At the r2SCAN+rVV10 level, an O interstitial defect (O(i)) in ordered GeSe0.25S0.75 (#2) (chemically ordered alloy) shows a Bader charge of the O atom in charge state 0 of -1.26 e and a Bader charge of the O atom in charge state -2 of -1.29 e.